Crystal & Space group & Functional & Hole effective mass along the b axis [m0] & m$_h$ at 6° to [001] [m0] \\
\hline
BiCmO$_3$ & C2/m & r2SCAN & 6.2 & 11 \\